Relaxed structures from a DFT study of N on O's site next to Zr on Si's site in SiO2 (P3221)

They can include metastable forms and reference structures, such as a clean host or a free molecule. Learned potentials proposed many of the starting structures, and made any amorphous part.

A periodic cell (NO95Si47Zr, charge +2, net moment 1 μB), relaxed in HSE06:
144
Lattice="-12.4556 4.3147 0 -2.4911 -12.9442 0 7.4733 4.3147 10.9336" pbc="T T T"
Si -1.137 -2.146 0.032
Si -8.548 -6.498 0.08
Si -3.778 -6.279 0.082
O -2.501 -10.489 0.572
O -2.262 -6.114 0.601
O -4.761 -1.783 0.626
O -5.011 -10.026 0.676
O -7.076 -6.327 0.679
O -9.707 -2.07 0.701
O -7.281 2.604 0.673
O -11.885 -6.022 0.75
O 0.181 -1.738 0.862
O -12.305 -2.629 0.998
O -9.759 1.869 0.984
O -2.304 -2.57 1.055
O -4.847 1.824 1.057
O -7.197 -2.558 1.158
O -9.522 -6.855 1.306
O -4.641 -6.828 1.322
Si -3.886 -10.585 1.637
Si -1.218 -6.516 1.767
Si -3.703 -2.215 1.761
Si -11.096 2.079 1.841
Si -6.245 2.112 1.802
Si -8.618 -2.35 1.873
Si -10.967 -6.615 1.97
Si -6.118 -6.622 1.95
O -1.726 0.899 2.213
O -1.678 -7.841 2.54
O -11.487 0.66 2.501
O -6.737 0.757 2.515
O -11.533 -7.979 2.592
O -4.227 -3.506 2.569
O -9.062 -3.682 2.653
O -6.575 -7.943 2.752
O -1.014 -5.31 2.793
O -3.497 -0.979 2.782
O -3.492 -9.668 2.856
O -6.096 -5.351 2.938
O -8.554 -1.11 2.897
O -6.069 3.271 2.907
O 1.585 -1.16 3.02
O -10.936 -5.482 3.101
Si -2.546 0.14 3.424
Si -2.58 -8.595 3.637
Si -0.058 -4.271 3.577
Si -7.62 -0.011 3.621
Si -7.654 -8.639 3.741
Si -5.121 -4.285 3.657
Si -9.941 4.253 3.741
Si -10.042 -4.321 3.766
O -0.956 -3.102 4.228
O -3.618 -7.598 4.337
O -11.051 -3.208 4.344
O -3.482 1.151 4.273
O -8.599 -7.502 4.384
O -1.479 -0.532 4.43
O -8.57 1.025 4.4
O 1.552 1.044 4.407
O -6.041 -3.252 4.48
O -1.633 -9.357 4.687
O -4.139 -5.039 4.691
O 0.75 -5.017 4.747
O -6.631 -0.707 4.696
O -9.154 -4.962 4.943
O -4.422 3.5 4.939
O -9.003 3.551 4.874
Si -1.076 -1.861 5.243
Si -3.694 -6.403 5.415
Si -8.694 -6.384 5.547
Si 1.263 -6.363 5.455
Si -6.195 -2.026 5.5
Si -3.793 2.136 5.518
Si 1.313 2.242 5.456
Si -8.696 2.118 5.572
O -2.222 -6.219 6.022
O -9.747 -1.788 6.116
O 0.273 -1.584 6.069
O -7.247 -6.168 6.206
O 2.681 2.522 6.25
O -2.206 -2.215 6.35
O -4.793 -1.725 6.265
O -2.411 2.469 6.275
O 0.148 1.818 6.494
O -7.35 2.088 6.48
O -4.728 -6.83 6.572
O 0.252 -6.808 6.628
O 2.598 -2.606 6.602
O -4.809 1.465 6.632
O -7.262 -2.385 6.653
O -7.265 6.071 6.656
Si -3.576 -2.299 7.131
Si -1.23 -6.607 7.225
Si -6.139 -6.561 7.295
Si -8.733 -2.233 7.271
Si 1.192 -2.189 7.252
Si 3.763 2.049 7.346
Si -1.218 2.092 7.279
Si -6.142 1.815 7.486
O -3.852 -3.773 7.707
O 0.52 -3.508 7.879
O -1.658 -7.97 7.968
O 3.299 -7.899 8.015
O -1.63 0.703 8.044
O 3.294 0.688 8.074
O -4.099 5.044 8.067
O -1.282 -5.386 8.277
O -5.966 -5.309 8.311
O 3.733 -5.333 8.37
O 1.385 -1.088 8.415
O -5.917 3.109 8.406
O -1.073 3.231 8.397
O 3.904 3.234 8.429
O -3.439 -1.254 8.473
O -6.512 0.514 8.575
Si -4.889 -4.262 8.874
Si -0.308 -4.33 8.984
Si 2.429 -8.685 9.13
Si -2.398 -0.125 9.134
Si 2.283 0.034 9.144
Si -4.967 4.21 9.124
Si -0.136 4.345 9.095
Si 4.508 -4.315 9.291
O -5.558 -2.845 9.335
O -1.057 5.506 9.721
O 3.669 -3.086 9.822
O 1.315 1.164 9.758
O 0.691 -5.133 9.942
O -1.183 -3.313 9.878
O -3.605 0.703 9.931
O 1.585 -7.621 9.987
Zr -5.082 -1.134 10.031
O -5.85 5.203 10.016
O -4.116 -4.902 10.126
O -3.944 3.363 10.053
O 5.931 3.456 10.09
O -1.507 -0.797 10.265
O 0.721 3.661 10.278
O 3.133 -0.616 10.365
N 5.285 -5.255 10.621
Si -1.194 6.657 10.842
Si 1.17 -6.347 10.858
Si -3.643 2.074 10.93
Si 1.259 2.285 10.921

A periodic cell (NO95Si47Zr, charge +1), relaxed in HSE06:
144
Lattice="-12.4556 4.3147 0 -2.4911 -12.9442 0 7.4733 4.3147 10.9336" pbc="T T T"
Si -3.761 -6.317 0.04
Si -1.128 -2.15 0.004
Si -6.205 -2.021 0.002
Si -8.586 -6.502 0.071
O -2.635 -10.66 0.319
O -7.107 -6.305 0.649
O -2.266 -6.153 0.621
O -9.677 -2.068 0.639
O -4.762 -1.752 0.651
O -7.3 2.636 0.675
O -5.074 -9.999 0.811
O -11.946 -6.077 0.789
O -12.274 2.564 0.85
O -2.307 -2.557 1.018
O -4.892 1.786 1.028
O -9.763 1.879 0.993
O -12.258 -2.506 1.08
O -4.667 -6.878 1.249
O -7.186 -2.556 1.171
O -9.54 -6.862 1.31
Si -3.774 -10.595 1.535
Si -1.212 -6.47 1.799
Si -8.628 -2.351 1.844
Si -3.679 -2.183 1.764
Si -11.104 2.09 1.846
Si -6.264 2.115 1.79
Si -6.122 -6.616 1.896
Si -10.993 -6.628 1.971
O -1.646 0.908 2.197
O -11.486 0.68 2.529
O -6.786 0.768 2.498
O -11.519 -7.996 2.624
O -9.089 -3.684 2.614
O -4.194 -3.464 2.592
O -3.327 -9.67 2.745
O -6.609 -7.903 2.732
O -1.566 -7.763 2.666
O -1.086 -5.204 2.775
O -3.438 -0.947 2.77
O -6.059 -5.329 2.864
O -8.589 -1.113 2.871
O -6.06 3.264 2.901
O 1.561 -1.14 3.017
O -10.944 -5.496 3.108
Si -2.486 0.186 3.398
Si -2.532 -8.607 3.628
Si -5.103 -4.287 3.634
Si -0.088 -4.235 3.587
Si -7.65 -0.022 3.601
Si -7.66 -8.625 3.725
Si -10.051 -4.324 3.744
Si -9.952 4.253 3.753
O -3.443 1.198 4.231
O -3.626 -7.645 4.311
O -11.054 -3.211 4.328
O -0.951 -3.056 4.262
O -8.627 -7.513 4.386
O -8.599 0.998 4.403
O 1.55 1.038 4.44
O -6.044 -3.285 4.474
O -1.461 -0.488 4.454
O -6.64 -0.734 4.642
O -1.653 -9.37 4.741
O -4.134 -5.076 4.654
O 0.701 -5.032 4.737
O -9.138 -4.953 4.91
O -9.02 3.532 4.874
O -4.398 3.534 4.915
Si -1.083 -1.817 5.278
Si -3.697 -6.443 5.38
Si 1.248 -6.369 5.438
Si -8.701 -6.375 5.531
Si -6.208 -2.04 5.473
Si -3.775 2.161 5.486
Si 1.292 2.225 5.495
Si -8.705 2.102 5.568
O -2.233 -6.25 6.011
O -9.765 -1.776 6.089
O 0.264 -1.561 6.115
O -7.246 -6.174 6.175
O -4.808 -1.729 6.227
O -2.405 2.488 6.268
O 2.655 2.514 6.296
O -2.226 -2.168 6.371
O -7.342 2.097 6.437
O -4.736 -6.861 6.535
O 0.129 1.778 6.532
O 0.244 -6.831 6.612
O 2.589 -2.612 6.599
O -7.286 -2.379 6.615
O -4.804 1.486 6.578
O -7.272 6.118 6.657
Si -3.609 -2.273 7.138
Si -1.233 -6.613 7.215
Si -6.138 -6.574 7.263
Si -8.747 -2.19 7.259
Si 1.203 -2.178 7.277
Si -1.244 2.085 7.3
Si 3.767 2.08 7.374
Si -6.137 1.809 7.45
O -3.866 -3.761 7.695
O 0.531 -3.49 7.916
O -1.659 -7.964 7.984
O 3.285 -7.864 7.996
O -4.103 5.036 8.036
O -1.712 0.729 8.083
O 3.34 0.713 8.119
O -1.265 -5.379 8.251
O -5.955 -5.333 8.279
O 3.713 -5.274 8.315
O 1.425 -1.069 8.425
O -5.918 3.118 8.361
O -1.076 3.239 8.4
O 3.902 3.28 8.441
O -3.52 -1.235 8.468
O -6.493 0.526 8.501
Si -4.912 -4.257 8.856
Si -0.301 -4.338 8.998
Si 2.456 -8.653 9.133
Si -4.968 4.2 9.095
Si -0.14 4.347 9.104
Si -2.495 -0.127 9.153
Si 2.321 0.043 9.172
Si 4.551 -4.323 9.281
O -5.627 -2.885 9.31
O 3.703 -3.033 9.715
O -1.062 5.503 9.736
O 1.342 1.172 9.777
O -1.2 -3.338 9.887
O 1.653 -7.602 10.04
O 0.69 -5.149 9.957
O -3.678 0.696 9.98
O -3.939 3.356 10.015
O 5.967 3.441 10.039
O -5.842 5.189 10.001
O -4.133 -4.906 10.105
Zr -5.243 -1.169 10.092
O -1.567 -0.816 10.248
O 0.717 3.66 10.285
O 3.157 -0.608 10.395
N 5.271 -5.125 10.625
Si -1.208 6.671 10.84
Si 1.189 -6.336 10.907
Si -3.65 2.088 10.93

A periodic cell (NO95Si47Zr, net moment 1 μB), relaxed in HSE06:
144
Lattice="-12.4556 4.3147 0 -2.4911 -12.9442 0 7.4733 4.3147 10.9336" pbc="T T T"
Si -6.151 -10.674 0.003
Si -8.537 -6.401 0.041
Zr -13.506 -6.24 0.039
Si -11.169 -2.133 0.026
Si -6.191 -2.046 0.001
O -2.243 -6.11 0.608
O -4.735 -10.408 0.724
O -7.083 -6.087 0.656
O -4.763 -1.844 0.716
O -12.246 2.523 0.689
O -7.246 2.479 0.705
O -11.741 -5.946 0.756
O -9.764 -1.823 0.752
O -12.235 -2.6 1.14
O -7.259 -2.518 1.111
O -2.275 -2.526 1.132
O -9.754 1.786 1.089
O -4.738 1.827 1.115
O -4.659 -6.797 1.201
O -9.432 -6.942 1.279
O -2.302 -11.113 1.393
Si -1.231 -6.613 1.765
Si -8.663 -2.252 1.85
Si -3.704 -2.298 1.844
Si -11.176 2.053 1.796
Si -6.163 2.065 1.822
Si -3.782 -10.867 1.946
Si -10.875 -6.615 1.923
Si -6.112 -6.561 1.857
O -11.618 -7.953 2.45
O -1.762 -7.991 2.438
O -6.626 -7.932 2.528
O 0.789 -3.623 2.504
O -6.615 0.701 2.546
O -4.17 -3.662 2.567
O -9.108 -3.618 2.581
O -1.841 0.708 2.569
O -1.09 -5.452 2.886
O -8.506 -1.08 2.949
O 1.417 -1.079 2.884
O -6.042 3.241 2.919
O -6.05 -5.423 3
O -3.611 -1.158 2.983
O -3.714 -9.695 3.057
O -10.78 -5.583 3.153
Si -7.577 -8.623 3.636
Si -2.663 -8.616 3.633
Si -0.139 -4.359 3.601
Si -10.098 4.345 3.572
Si -9.955 -4.338 3.745
Si -5.117 -4.313 3.704
Si -7.56 0.016 3.658
Si -2.692 -0.049 3.698
O -8.503 -7.509 4.344
O -3.508 -7.434 4.306
O 1.435 1.151 4.266
O -10.988 -3.294 4.4
O -1.053 -3.264 4.352
O -6.047 -3.193 4.393
O -8.492 1.132 4.354
O -3.625 1.016 4.459
O -1.706 -9.305 4.738
O 0.81 -5.079 4.687
O -1.672 -0.735 4.74
O -4.16 3.589 4.741
O -9.199 3.655 4.708
O -6.624 -0.672 4.776
O -4.216 -4.989 4.86
O -8.962 -4.934 4.868
Si -1.157 -2.085 5.449
Si -8.653 2.329 5.424
Si 1.273 2.262 5.425
Si -8.615 -6.38 5.494
Si -3.674 -6.367 5.494
Si 1.301 -6.403 5.456
Si -6.16 -2.029 5.508
Si -3.715 2.24 5.503
O 0.275 -1.803 6.132
O -7.225 2.732 6.059
O -7.195 -6.228 6.223
O -2.261 -6.088 6.208
O -9.738 -1.785 6.157
O -4.728 -1.803 6.22
O -2.299 2.478 6.228
O 2.682 2.512 6.162
O 0.195 1.753 6.516
O -4.709 -6.985 6.567
O 0.23 -6.841 6.576
O -2.207 -2.52 6.588
O 2.776 -2.46 6.578
O -7.24 -2.435 6.634
O -4.806 1.844 6.621
O -7.262 6.127 6.55
Si -6.261 2.157 7.216
Si -6.118 -6.73 7.301
Si -1.179 -6.567 7.302
Si -3.635 -2.317 7.293
Si -8.687 -2.207 7.305
Si 1.338 -2.23 7.272
Si -1.191 2.004 7.301
Si 3.775 2.079 7.265
O -6.944 0.795 7.734
O -4.066 -3.75 7.895
O -1.668 -7.93 8.007
O 3.319 -7.894 8.018
O 0.856 -3.6 7.97
O -1.655 0.635 8.026
O 3.315 0.727 8.013
O -4.151 4.869 8.011
O -5.931 -5.588 8.41
O -1.009 -5.41 8.41
O 3.806 -5.35 8.418
O 1.446 -1.07 8.391
O -6.133 3.202 8.434
O -1.001 3.16 8.412
O 3.914 3.261 8.354
O -3.507 -1.208 8.472
Si -5.022 -4.414 9.016
Si 4.665 -4.099 8.976
Si 2.37 -8.618 9.101
Si -0.06 -4.306 9.096
Si 2.348 0.052 9.115
Si -5.13 4.25 9.138
Si -0.108 4.303 9.114
Si -2.57 -0.075 9.157
O -5.984 -3.275 9.594
O 3.68 -3.039 9.698
O 1.441 -7.53 9.837
O -0.991 -3.214 9.826
O -3.518 1.029 9.846
O 1.377 1.16 9.766
O -6.034 5.388 9.828
O -1.079 5.391 9.801
O -4.115 -5.016 10.212
O 0.879 -4.997 10.207
N -6.643 -0.172 10.161
O -4.218 3.529 10.25
O 5.774 3.587 10.203
O -1.64 -0.743 10.297
O 3.241 -0.574 10.309
O 0.824 3.66 10.264
Si 3.751 -1.975 10.922
Si 6.259 2.238 10.931
Si -1.191 6.548 10.921

A periodic cell (NO95Si47Zr, charge +2, net moment 1 μB), relaxed in DD-r2SCAN (41.7% exact exchange):
144
Lattice="-12.2604 4.2471 0 -2.4521 -12.7414 0 7.3562 4.2471 10.7833" pbc="T T T"
Si -1.09 -2.053 0.024
Si -8.394 -6.363 0.069
Si -3.693 -6.158 0.062
O -2.175 -5.998 0.536
O -2.403 -10.326 0.619
O -4.853 -9.877 0.606
O -6.914 -6.247 0.628
O -4.616 -1.747 0.574
O -7.069 2.568 0.613
O -11.639 -5.902 0.718
O -9.498 -2.016 0.658
O -11.99 2.546 0.781
O -12.067 -2.621 0.974
O -9.504 1.84 1.028
O -2.186 -2.519 1.087
O -4.684 1.792 1.113
O -7.02 -2.509 1.154
O -9.32 -6.753 1.306
O -4.513 -6.711 1.314
Si -3.794 -10.447 1.618
Si -1.179 -6.445 1.712
Si -3.61 -2.204 1.73
Si -8.448 -2.338 1.837
Si -10.877 2.026 1.806
Si -6.11 2.057 1.784
Si -5.995 -6.55 1.911
Si -10.773 -6.533 1.935
O -1.715 0.844 2.153
O -1.692 -7.774 2.413
O -11.314 0.607 2.402
O -6.643 0.703 2.439
O -11.349 -7.901 2.509
O -4.16 -3.512 2.464
O -8.926 -3.679 2.557
O -6.464 -7.876 2.671
O -0.993 -5.29 2.78
O -3.456 -1.014 2.793
O -3.474 -9.566 2.875
O -6.007 -5.315 2.924
O -8.412 -1.15 2.903
O -5.993 3.178 2.918
O 1.552 -1.183 3.012
O -10.766 -5.447 3.097
Si -2.523 0.133 3.381
Si -0.058 -4.212 3.506
Si -2.554 -8.458 3.569
Si -5.049 -4.219 3.587
Si -7.508 -0.015 3.574
Si -7.534 -8.508 3.694
Si -9.887 -4.261 3.702
Si -9.784 4.183 3.682
O -0.943 -3.023 4.104
O -3.552 -7.42 4.239
O -10.875 -3.124 4.234
O -3.453 1.159 4.189
O -8.448 -7.342 4.294
O -5.952 -3.142 4.344
O -8.457 1.041 4.302
O 1.536 1.069 4.3
O -1.463 -0.487 4.407
O -1.583 -9.15 4.627
O -4.079 -4.902 4.661
O 0.752 -4.894 4.697
O -6.529 -0.639 4.683
O -8.859 3.527 4.834
O -9.001 -4.841 4.896
O -4.35 3.477 4.913
Si -1.023 -1.826 5.155
Si -3.591 -6.26 5.338
Si 1.281 -6.241 5.363
Si -6.063 -1.973 5.416
Si -3.698 2.121 5.448
Si 1.358 2.253 5.358
Si -8.504 -6.25 5.467
Si -8.531 2.097 5.495
O -2.109 -6.09 5.895
O 0.344 -1.582 5.934
O -9.525 -1.757 5.981
O -7.043 -6.044 6.067
O -4.651 -1.706 6.144
O -2.29 2.435 6.134
O 2.752 2.504 6.09
O -2.094 -2.221 6.288
O -7.165 2.032 6.346
O 0.252 1.837 6.441
O -4.566 -6.704 6.522
O 0.315 -6.695 6.555
O 2.626 -2.568 6.566
O -7.086 -2.371 6.579
O -4.654 1.444 6.592
O -7.055 5.986 6.609
Si -3.47 -2.282 7.035
Si -1.171 -6.516 7.113
Si 1.198 -2.18 7.15
Si -5.993 -6.458 7.19
Si -8.563 -2.23 7.153
Si 3.753 1.997 7.229
Si -1.138 2.059 7.166
Si -6.009 1.766 7.393
O -3.782 -3.732 7.613
O 0.517 -3.496 7.738
O -1.64 -7.881 7.8
O 3.232 -7.824 7.852
O 3.228 0.635 7.888
O -1.542 0.656 7.87
O -4.024 4.936 7.899
O -1.254 -5.348 8.204
O -5.869 -5.245 8.238
O 3.679 -5.3 8.273
O 1.328 -1.094 8.32
O -5.83 3.042 8.323
O -1.066 3.155 8.319
O -3.339 -1.24 8.359
O 3.838 3.127 8.356
O -6.393 0.473 8.465
Si -4.821 -4.174 8.777
Si -0.33 -4.241 8.867
Si 2.356 -8.528 8.998
Si -2.315 -0.101 8.988
Si 2.236 0.038 8.992
Si -4.904 4.177 8.985
Si -0.134 4.29 8.96
Si 4.427 -4.27 9.176
O -5.486 -2.758 9.184
O 1.302 1.193 9.579
O -1.034 5.469 9.55
O 1.487 -7.418 9.742
O -1.209 -3.171 9.667
O 3.613 -3.026 9.664
O -3.519 0.762 9.721
O -5.789 5.223 9.785
O 0.625 -4.949 9.919
Zr -4.977 -1.057 9.875
O -4.053 -4.774 10.038
O -3.908 3.394 9.973
O 5.799 3.509 10.034
O -1.468 -0.71 10.171
O 3.087 -0.575 10.214
O 0.726 3.654 10.153
N 5.211 -5.159 10.518
Si 1.163 -6.206 10.714
Si -1.125 6.584 10.696
Si -3.552 2.08 10.763
Si 1.28 2.281 10.758

A periodic cell (NO95Si47Zr, charge +1), relaxed in DD-r2SCAN (41.7% exact exchange):
144
Lattice="-12.2604 4.2471 0 -2.4521 -12.7414 0 7.3562 4.2471 10.7833" pbc="T T T"
Si -3.664 -6.202 0.024
Si -8.426 -6.373 0.07
O -2.46 -10.47 0.405
O -6.935 -6.23 0.597
O -2.165 -6.043 0.559
O -9.461 -2.026 0.594
O -4.607 -1.734 0.6
O -7.079 2.576 0.62
O -4.884 -9.857 0.706
O -11.668 -5.963 0.762
O -11.977 2.518 0.759
O -9.502 1.832 1.05
O -12.002 -2.485 1.103
O -2.176 -2.524 1.065
O -4.706 1.759 1.11
O -4.527 -6.77 1.246
O -7.005 -2.519 1.17
O -9.318 -6.776 1.328
Si -3.669 -10.464 1.527
Si -3.579 -2.186 1.741
Si -1.171 -6.407 1.761
Si -8.455 -2.348 1.808
Si -10.884 2.022 1.812
Si -6.119 2.05 1.785
Si -10.778 -6.558 1.95
Si -5.991 -6.556 1.858
O -1.626 0.839 2.132
O -11.33 0.617 2.432
O -6.673 0.7 2.431
O -11.334 -7.928 2.545
O -1.575 -7.721 2.545
O -8.95 -3.683 2.526
O -4.127 -3.478 2.5
O -6.495 -7.855 2.64
O -3.329 -9.587 2.796
O -1.085 -5.195 2.789
O -3.39 -0.988 2.783
O -5.968 -5.311 2.862
O -8.444 -1.156 2.872
O -5.991 3.165 2.924
O 1.526 -1.174 3.009
O -10.757 -5.473 3.118
Si -2.455 0.172 3.355
Si -0.095 -4.184 3.528
Si -2.511 -8.48 3.58
Si -5.034 -4.23 3.577
Si -7.536 -0.031 3.557
Si -7.535 -8.501 3.678
Si -9.889 -4.268 3.69
Si -9.801 4.175 3.695
O -3.403 1.204 4.143
O -3.564 -7.468 4.221
O -10.877 -3.138 4.232
O -0.942 -2.984 4.155
O -8.464 -7.352 4.295
O -5.965 -3.184 4.346
O -8.485 1.017 4.295
O 1.523 1.058 4.322
O -1.441 -0.448 4.436
O -4.08 -4.943 4.646
O -6.547 -0.674 4.644
O -1.617 -9.174 4.709
O 0.708 -4.916 4.696
O -8.887 3.505 4.844
O -8.975 -4.833 4.873
O -4.317 3.506 4.887
Si -1.033 -1.786 5.204
Si -3.594 -6.306 5.315
Si 1.268 -6.252 5.356
Si -6.082 -1.997 5.402
Si -3.676 2.14 5.416
Si 1.327 2.216 5.405
Si -8.504 -6.246 5.456
Si -8.542 2.076 5.49
O -2.117 -6.131 5.888
O -7.035 -6.061 6.045
O -9.54 -1.751 5.963
O 0.333 -1.561 5.991
O -4.669 -1.725 6.116
O -2.281 2.443 6.134
O 2.721 2.471 6.135
O -2.119 -2.171 6.325
O -7.158 2.039 6.297
O -4.566 -6.75 6.5
O -4.652 1.457 6.531
O 0.228 1.762 6.485
O 0.31 -6.719 6.551
O 2.616 -2.59 6.559
O -7.112 -2.373 6.561
O -7.058 6.019 6.606
Si -1.174 -6.532 7.112
Si -3.509 -2.269 7.055
Si -5.99 -6.494 7.166
Si -8.58 -2.198 7.154
Si 1.211 -2.182 7.181
Si -1.167 2.032 7.196
Si 3.759 2.005 7.256
Si -6.007 1.748 7.352
O -3.799 -3.736 7.607
O -1.636 -7.887 7.822
O 3.215 -7.803 7.838
O 0.524 -3.492 7.774
O 3.279 0.636 7.933
O -1.646 0.67 7.925
O -4.031 4.903 7.866
O -1.246 -5.351 8.188
O -5.856 -5.299 8.224
O 3.649 -5.258 8.242
O 1.375 -1.095 8.343
O -5.834 3.03 8.283
O -1.061 3.147 8.327
O -3.435 -1.239 8.374
O -6.383 0.469 8.374
O 3.836 3.152 8.366
Si -4.841 -4.197 8.768
Si -0.328 -4.256 8.886
Si 2.375 -8.513 9.003
Si -2.432 -0.114 9.027
Si 2.28 0.031 9.027
Si -4.908 4.149 8.958
Si -0.132 4.276 8.976
Si 4.468 -4.276 9.167
O -5.562 -2.83 9.167
O 3.65 -2.969 9.551
O 1.336 1.187 9.6
O -1.036 5.447 9.573
O -1.228 -3.199 9.679
O 1.535 -7.415 9.789
O -3.613 0.739 9.793
O -5.785 5.198 9.765
O 0.616 -4.973 9.939
O -3.905 3.377 9.944
O -4.063 -4.798 10.028
Zr -5.151 -1.13 9.955
O 5.829 3.484 9.996
O -1.537 -0.736 10.173
O 0.731 3.64 10.166
O 3.119 -0.572 10.256
N 5.198 -4.994 10.528
Si -1.133 6.576 10.705
Si 1.187 -6.204 10.761
Si -3.561 2.085 10.78
Si 6.279 2.175 10.782
Si 1.297 2.275 10.776

A periodic cell (NO95Si47Zr, net moment 1 μB), relaxed in DD-r2SCAN (41.7% exact exchange):
144
Lattice="-12.2604 4.2471 0 -2.4521 -12.7414 0 7.3562 4.2471 10.7833" pbc="T T T"
Si -6.04 -10.473 0
Si -8.4 -6.274 0.036
Zr -13.285 -6.117 0.034
Si -10.99 -2.067 0.015
O -6.94 -5.988 0.615
O -2.186 -5.983 0.572
O -12.005 2.487 0.638
O -7.087 2.469 0.644
O -4.608 -10.243 0.673
O -11.515 -5.835 0.718
O -9.573 -1.783 0.699
O -4.645 -1.792 0.66
O -12.017 -2.54 1.144
O -7.1 -2.467 1.125
O -2.197 -2.476 1.142
O -9.55 1.765 1.115
O -4.619 1.813 1.136
O -4.555 -6.688 1.202
O -9.251 -6.828 1.285
O -2.223 -10.96 1.411
Si -1.214 -6.513 1.733
Si -6.01 -6.475 1.826
Si -3.637 -2.272 1.808
Si -8.519 -2.231 1.816
Si -10.986 2.006 1.771
Si -6.06 2.027 1.787
Si -3.708 -10.723 1.913
Si -10.698 -6.519 1.895
O -1.762 -7.891 2.361
O -11.465 -7.844 2.379
O 0.756 -3.599 2.434
O -6.541 -7.843 2.457
O -8.986 -3.598 2.497
O -4.133 -3.635 2.481
O -6.549 0.663 2.456
O -1.835 0.658 2.492
O -1.105 -5.392 2.88
O -8.403 -1.096 2.941
O 1.37 -1.09 2.879
O -5.98 3.164 2.911
O -3.676 -9.577 3.035
O -5.982 -5.369 2.984
O -3.585 -1.173 2.972
O -10.643 -5.514 3.135
Si -9.968 4.291 3.52
Si -7.49 -8.476 3.584
Si -2.649 -8.474 3.573
Si -0.172 -4.276 3.551
Si -5.061 -4.239 3.641
Si -7.471 0.025 3.598
Si -2.688 -0.037 3.642
Si -9.83 -4.257 3.684
O -8.402 -7.338 4.242
O -3.487 -7.28 4.205
O -1.074 -3.151 4.241
O 1.383 1.175 4.183
O -10.841 -3.182 4.288
O -5.974 -3.101 4.292
O -3.611 1.059 4.341
O -8.388 1.159 4.254
O -1.697 -9.109 4.695
O 0.757 -4.94 4.67
O -1.692 -0.667 4.724
O -6.533 -0.611 4.726
O -4.127 3.591 4.718
O -9.067 3.654 4.67
O -4.161 -4.867 4.808
O -8.854 -4.806 4.826
Si -8.509 2.326 5.343
Si 1.29 -6.266 5.378
Si -8.468 -6.245 5.411
Si -3.6 -6.238 5.407
Si -6.051 -1.966 5.421
Si -1.141 -2.018 5.371
Si -3.655 2.236 5.423
Si 1.267 2.263 5.35
O -7.071 2.693 5.942
O 0.303 -1.76 6.006
O -9.542 -1.735 6.031
O 2.691 2.494 6.037
O -7.03 -6.113 6.078
O -2.171 -5.985 6.07
O -4.611 -1.765 6.095
O -2.224 2.442 6.096
O -4.585 -6.859 6.508
O 0.278 -6.734 6.523
O -2.132 -2.486 6.533
O 2.766 -2.402 6.513
O 0.24 1.748 6.469
O -7.096 6.041 6.5
O -7.088 -2.384 6.565
O -4.692 1.814 6.564
Si -6.155 2.108 7.114
Si -6.012 -6.636 7.187
Si -1.147 -6.48 7.195
Si -3.571 -2.298 7.192
Si -8.539 -2.179 7.198
Si 1.319 -2.2 7.165
Si -1.166 1.965 7.199
Si 3.73 2.035 7.163
O -6.855 0.757 7.595
O -4.033 -3.722 7.755
O 0.818 -3.57 7.822
O -4.118 4.763 7.846
O -1.67 -7.839 7.85
O 3.242 -7.796 7.863
O -1.651 0.596 7.88
O 3.236 0.682 7.856
O -5.875 -5.531 8.324
O -1.017 -5.357 8.326
O 3.724 -5.287 8.33
O 1.382 -1.073 8.302
O -6.069 3.125 8.343
O -1.03 3.092 8.33
O 3.829 3.175 8.281
O -3.478 -1.22 8.386
Si 4.563 -4.021 8.846
Si -4.99 -4.336 8.887
Si 2.308 -8.47 8.973
Si -0.087 -4.229 8.968
Si -2.555 -0.069 9.029
Si 2.278 0.063 8.98
Si -5.079 4.196 8.998
Si -0.142 4.25 8.982
O -5.941 -3.181 9.41
O 3.595 -2.944 9.533
O 1.332 1.197 9.59
O -5.966 5.356 9.645
O -1.089 5.368 9.622
O 1.39 -7.361 9.66
O -1.009 -3.122 9.654
O -3.492 1.052 9.673
N -6.554 -0.114 10.037
O -4.099 -4.881 10.108
O 0.846 -4.864 10.1
O -4.17 3.526 10.127
O 5.669 3.59 10.099
O 0.779 3.655 10.15
O -1.629 -0.684 10.182
O 3.159 -0.518 10.189
Si 3.693 -1.91 10.765
Si 6.175 2.236 10.774
Si 1.272 2.271 10.777
Si -1.165 6.487 10.767
